Q: What does HSE06@PBE give for In₆P₅As in C222 ((001) in-plane biaxial strain of -0.8%)?
A: The calculated band gap is 0.88 eV.

Task: estimate the GGA-PBE result for CdMg₄S₄Te in R3m.
Answer: formation enthalpy -1.16 eV atom⁻¹

Measurements on Mg2Si (Fm-3m) find a formation enthalpy of -0.2197 eV/atom (cubic).
Task: estimate the GGA-PBEsol result for Mg₂Si in Fm3̄m.
Answer: formation enthalpy -0.16 eV atom⁻¹

Q: What does GGA-PBE give for MgZn4S5 in R3m?
A: The mass per unit volume is 3.570 g/cm^3, the average nearest-neighbor distance is 2.366 Å, the unit-cell parameter a is 3.883 Å, the unit-cell parameter c is 47.67 Å and the ⟨d_NN⟩ (Mg site, 4-fold coordination) is 2.425 Å.

Experiment gives FeSe2 (Pnnm) a band gap of 0.9 eV.
Task: estimate the HSE06 result for FeSe2 in P-3m1 (remark: not the ground state).
Answer: calculated band gap 0.00 eV

Q: What does r²SCAN give for Pt2CuAl5 in Pm (+3% biaxial strain in the (010) plane)?
A: The unit-cell parameter a is 4.626 Å, the cell parameter along the b axis is 2.865 Å, the unit-cell parameter c is 9.090 Å, the mass per unit volume is 8.318 g/cm^3, the average nearest-neighbor distance is 2.608 Å and the shortest center-to-vertex distance in the Cu coordination polyhedron is 2.607 Å.

Q: What does LDA give for K2InGaCl6 in Fm-3m?
A: The calculated lowest direct band-gap energy E_dir is 1.530 eV.

Task: estimate the HSE06 result for SnTiSi₂O₈ in Pmmm (using the SnGeSi₂O₈ cell parameters).
Answer: calculated lowest direct band-gap energy E_dir 3.116 eV